crystal & functional & result \\
\hline
Si, doped with 10^20.1 cm⁻³ B, grown at 1000 °C & VASP (PBEsol with hybrid band edges) & log10 of the holes per cm³ 20.10; acceptor level 0.0274 eV; supersaturation 0.266 eV \\
WS2, doped with 10^19.6 cm⁻³ Nb, grown at 1050 °C with anion share 0.6 & HSE06 defect energies in mass action & log10 of the holes per cm³ 18.48; supersaturation -0.654 eV \\
GaSb–AlSb alloy (40% AlSb) doped with Ge to 10^19.5 cm⁻³, grown at 450 °C, anion share 0.5 and a hydrogen partial pressure of 10^−3 bar, with a post-growth anneal at 350 °C & VASP (PBEsol with hybrid band edges) & log10 of the holes per cm³ 19.09; acceptor level 0.0187 eV; log10 of the solubility per cm³ 19.42; supersaturation 0.0139 eV \\
BAs–BP alloy (10% BP) doped with Be to 10^19.78 cm⁻³, grown at 900 °C, anion share 0.25 and a hydrogen partial pressure of 10^−3 bar, with a post-growth anneal at 575 °C & HSE (25% exact exchange, 33% in cubic BN) defect energies in mass action & log10 of the holes per cm³ 19.78; log10 of the solubility per cm³ 19.00; supersaturation 0.375 eV \\
SnSe with 10^18.64 sodium dopant atoms per cubic centimetre, synthesized at 283 °C with the anion share set to 1 & HSE (33% exact exchange) defect energies in mass action & log10 of the holes per cm³ 18.64; log10 of the compensating charge per cm³ 12.79; supersaturation -0.00480 eV \\
Ge, doped with 10^20.45 cm⁻³ Ga and 10^20.7 cm⁻³ Sn, grown at 900 °C & our DFT code (r2SCAN) & log10 of the holes per cm³ 20.45; log10 of the solubility per cm³ 20.95; supersaturation -0.214 eV \\
WSe$_2$ with 10^18 niobium dopant atoms per cubic centimetre, synthesized at 675 °C with the anion share set to 0.1 & our DFT code (r2SCAN) & log10 of the holes per cm³ 17.76; supersaturation -1.04 eV \\
WS$_2$ with a WSe$_2$ content of 30% and tantalum doping of 10^19 cm⁻³, for a growth temperature of 900 °C and an anion share of 0 & VASP (PBEsol with hybrid band edges) & log10 of the holes per cm³ 17.76; log10 of the solubility per cm³ 20.51; supersaturation -0.818 eV \\